Compound, Space group, Method, Result
cubic double perovskite strontium aluminum tantalate, -, DFT (r2SCAN), linear pressure coefficient of E_g 8.5 meV/GPa; calculated band gap volume deformation potential -1.60 eV; calculated derivative of the smallest direct gap with respect to ln V -1.60 eV; hydrostatic bulk modulus 188 GPa
SrNi2Si3, Cmcm, DFT (r2SCAN), "absorption cross section per particle volume (C_abs/V) for a small sphere immersed in water, 400 to 700 nm 16 μm²/μm³; absorption cross section per particle volume (C_abs/V) for a small sphere immersed in water, 700 to 1350 nm 4.2 μm²/μm³"